Simulation summary

amorphous InGaZnO4 of low density (4.75 g/cm³), O atom (neighbours Ga at 1.86 Å (which has 4 O), Ga at 1.88 Å (4 O), In at 2.16 Å (5 O)), defect-free, quenched sample 2, 1 eV broadening, energy scale calibrated to ZnO's measured peak | r2SCAN with a full core hole (remark: not checked against measurements; a learned potential made the glass) | O K-edge XANES peak height (absolute cross section, peak 1 of 2): 1.30 Mb | σ_abs at O K-edge peak 2 of 2: 0.79 Mb